Calculated properties

| formula | system | method | remark | band position (harmonic approximation) [cm-1] |
|---|---|---|---|---|
| OH-terminated α-cristobalite SiO₂(101) with 4.9 single Si-OH groups per nm² | band of the Hf-C stretch of CH3 bonded to Hf (mixed with the Hf-O stretch of O bonded to C and Hf; one mode per cell) at the reacting site after the step O-H* + Hf(MeCp)2Me(OMe) → O-Hf(MeCp)Me(OMe)* + MeCpH, 1.6 nm² cell | PBEsol | such values missed their lab check in r2SCAN+rVV10; the product may have lower forms | 483 |